DFT results

Ru2PtNiAl4 (11-20) (space group R-3m), t_film = 6.3 Å | r2SCAN+rVV10 | electronic density of states near the Fermi level (within about 0.2 eV): 0.518 states/eV per atom